[r2SCAN+rVV10] Tl₂Sn₂Se₃ (space group C2/m, no. 12): states at the Fermi level per eV per atom of its element (Tl 6s) = 0.00, states at the Fermi level per eV per atom of its element (Tl 6p) = 0.001, states at the Fermi level per eV per atom of its element (Sn 5s) = 0.00, states at the Fermi level per eV per atom of its element (Sn 5p) = 0.001, states at the Fermi level per eV per atom of its element (Se 4p) = 0.00
[r2SCAN meta-GGA] Pd₁₄CuSb (space group Amm2, no. 38): field gradient Vzz (Cu) = 3.88 ×10²¹ V/m², field gradient's asymmetry (Cu) = 0.04, quadrupole coupling size (Cu) = 20.7 MHz, highest NQR line (Cu) = 10.3 MHz, field gradient Vzz (Sb) = -4.40 ×10²¹ V/m², field gradient's asymmetry (Sb) = 0.83
[r2SCAN+rVV10] Rb2GeSb2 (space group Ibam): quadrupole coupling size (Ge) = 4.80 MHz, highest NQR line (Ge) = 0.744 MHz, field gradient Vzz (Sb) = -38.0 ×10²¹ V/m², field gradient's asymmetry (Sb) = 0.71, quadrupole coupling size (Sb) = 500 MHz, highest NQR line (Sb) = 139 MHz
[r2SCAN+rVV10] EuAl₂Cl₈ (space group P2/c, no. 13): net moment = 0.64 μB/atom
[r2SCAN meta-GGA] WMoB₂ (space group I4₁md, no. 109): states at Fermi level with spin-orbit coupling = 0.30 per eV per atom
[r2SCAN+rVV10] K₃Tm₂ScSe₆ (space group C2/m, no. 12): hole mass (along b) = 0.47 m_e, hole mass (along a) = 0.47 m_e, hole mass (normal to the ab plane) = 3.2 m_e
[r2SCAN meta-GGA] In₁₂GaSn₃ (space group P4/mmm, no. 123): electrons per atom (filled shells, In 5s) = 1.3, band centre from the Fermi level (filled shells, In 5s) = -4.52 eV, electrons per atom (filled shells, In 5p) = 1.7, band centre from the Fermi level (filled shells, In 5p) = -3.77 eV, electrons per atom (filled shells, Ga 4s) = 1.4, band centre from the Fermi level (filled shells, Ga 4s) = -4.89 eV
[r2SCAN meta-GGA] TiAl₁₂ (space group Im3̄, no. 204): unscreened plasma energy of free electrons = 4.28 eV, lowest plasmon = 15.95 eV, plasmonic quality −ε1/ε2 at 633 nm = 0.57, sunlight absorbed by an opaque piece = 24 %, daylight through a 10 nm film = 9 %, mean interband ε2 from 800 to 2500 nm = 91
[r2SCAN meta-GGA] Ce₂AmO₆ (space group P3̄m1, no. 164): electrons per atom (filled shells, Am 5f) = 5.9, band centre from the Fermi level (filled shells, Am 5f) = -1.39 eV, electrons per atom (filled shells, O 2p) = 4.6, band centre from the Fermi level (filled shells, O 2p) = -2.95 eV
[HSE06 hybrid DFT] NaLiAl₂Te₄ (space group I4̄, no. 82): theoretical least direct gap = 3.22 eV, theoretical band gap with spin-orbit coupling = 3.00 eV, theoretical least direct gap with spin-orbit coupling = 3.00 eV
[r2SCAN meta-GGA] LaCrZr₂N₄ (space group Cmcm, no. 63): plasma frequency = 1.68 eV, rms Fermi velocity = 2.33 ×10⁵ m/s, resistivity times mean free path = 48.3 ×10⁻¹⁶ Ω m², lowest plasma frequency = 0.88 eV, highest plasma frequency = 2.43 eV, resistivity times mean free path along best axis = 27.6 ×10⁻¹⁶ Ω m²
[r2SCAN meta-GGA] CsK(H₆TeO₆)(SO₄) (space group P2₁/c, no. 14): electrons per atom (filled shells, Te 5s) = 0.8, band centre from the valence band top (filled shells, Te 5s) = -10.48 eV, electrons per atom (filled shells, Te 5p) = 1.4, band centre from the valence band top (filled shells, Te 5p) = -6.12 eV, electrons per atom (filled shells, S 3p) = 1.2, band centre from the valence band top (filled shells, S 3p) = -5.55 eV
[r2SCAN meta-GGA] ScInS₂ (space group R3m, no. 160): distance to the next valence band = 1.10 eV
[r2SCAN shifted to the HSE06 gap] LiCu2BP2O8(OH)2 (space group P212121): onset of direct absorption at 1 per μm = 4.15 eV, theoretical onset above band gap = 0.07 eV, onset of direct absorption at 10 per μm = 4.16 eV, direct absorption at 589 nm = 0.00 per μm, efficiency of an ideal solar cell 0.5 μm thick by direct absorption = 0.0 %
[r2SCAN meta-GGA] VW₂Mo₃ (space group Cmmm, no. 65): interband ε2 (3 eV) = 23, interband ε2 (5 eV) = 22
[r2SCAN+rVV10] Sr3Y3ScSe8 (space group R-3m): nearest neighbours (Sc–Se) = 2.79 Å, nearest neighbours (Y–Se) = 2.87 Å, nearest neighbours (Sr–Se) = 3.03 Å
[r2SCAN+rVV10] AgInTeSe (space group Cc, no. 9): mean Bader charge (Ag) = 0.24 e, mean Bader charge (In) = 0.99 e, mean Bader charge (Te) = -0.49 e, mean Bader charge (Se) = -0.73 e
[r2SCAN meta-GGA] CsAg₂HfF₈ (space group C2/m, no. 12): theoretical least direct gap = 0.42 eV, theoretical band gap with spin-orbit coupling = 0.42 eV
[r2SCAN meta-GGA] Co₂TiGe (space group P6₃/mmc, no. 194): volume = 13.0 Å³/atom
[r2SCAN meta-GGA] Y₂OSe₂ (space group Ibam, no. 72): mean Bader charge (Y) = 2.07 e, mean Bader charge (O) = -1.44 e, mean Bader charge (Se) = -1.35 e
[r2SCAN meta-GGA] TlMnTiS₃ (space group Cmcm, no. 63): field gradient Vzz (Ti) = 1.83 ×10²¹ V/m², field gradient's asymmetry (Ti) = 0.02, quadrupole coupling size (Ti) = 10.9 MHz, highest NQR line (Ti) = 2.34 MHz
[r2SCAN meta-GGA] LiFeP (space group P4/nmm, no. 129): mean Bader basin volume (Li) = 3.6 Å³, mean Bader basin volume (Fe) = 11.7 Å³, mean Bader basin volume (P) = 26.6 Å³
[r2SCAN+rVV10] Ba₆P₂I₃Cl (space group C2/m, no. 12): mean Bader charge (Ba) = 1.27 e, mean Bader charge (P) = -2.00 e, mean Bader charge (I) = -0.90 e, mean Bader charge (Cl) = -0.93 e
[r2SCAN meta-GGA] TiPd₈Al₂ (space group C2/m, no. 12): resistivity times mean free path along worst axis = 20.1 ×10⁻¹⁶ Ω m²
[r2SCAN meta-GGA] TaCo₂B₂ (space group Cmc2₁, no. 36): plasma frequency = 2.61 eV, rms Fermi velocity = 1.90 ×10⁵ m/s, resistivity times mean free path = 14.8 ×10⁻¹⁶ Ω m², lowest plasma frequency = 2.42 eV, highest plasma frequency = 2.71 eV, resistivity times mean free path along best axis = 13.8 ×10⁻¹⁶ Ω m²
[r2SCAN+U] V₂O₂F₃ (space group Cc, no. 9): electrons per atom (filled shells, V 3d) = 2.9, band centre from the valence band top (filled shells, V 3d) = -3.11 eV, electrons per atom (filled shells, O 2p) = 4.9, band centre from the valence band top (filled shells, O 2p) = -4.22 eV, electrons per atom (filled shells, F 2p) = 5.6, band centre from the valence band top (filled shells, F 2p) = -5.17 eV
[r2SCAN with spin–orbit coupling] BaMgZnO₃ (space group Cmcm, no. 63): valence spin splitting = 0.00 meV, valence spin splitting coefficient α = 0.00 eV Å, conduction spin splitting = 0.00 meV, conduction spin splitting coefficient α = 0.00 eV Å
[r2SCAN meta-GGA] ZnTiSb(PO₄)₃ (space group R3c, no. 161), antimony-121 Mössbauer spectra: isomer shift against InSb (Sb) = -7.65 mm/s, quadrupole coupling (Sb) = 6.82 mm/s, field gradient Vzz (Sb) = -15.6 ×10²¹ V/m², field gradient's asymmetry (Sb) = 0.00
[r2SCAN meta-GGA] K₂BiInO₄ (space group P2/m, no. 10): energy of formation = -1.57 eV/atom
[r2SCAN meta-GGA] Sc₄CuAu₂Zn (space group R3̄m, no. 166): energy of formation = -0.60 eV/atom
[r2SCAN+rVV10 shifted to the HSE06 gap] SbICl₆ (space group P1̄, no. 2): theoretical onset above band gap = 0.02 eV, onset of direct absorption at 10 per μm = 2.62 eV, direct absorption at 589 nm = 0.00 per μm, efficiency of an ideal solar cell 0.5 μm thick by direct absorption = 15.9 %
[r2SCAN meta-GGA] CaNi4Si4 (space group I4/m): shear modulus = 59.4 GPa, Young's modulus = 156 GPa, Poisson ratio = 0.31, density = 4.93 g/cm³, hydrostatic bulk modulus = 138 GPa, universal anisotropy index = 2.2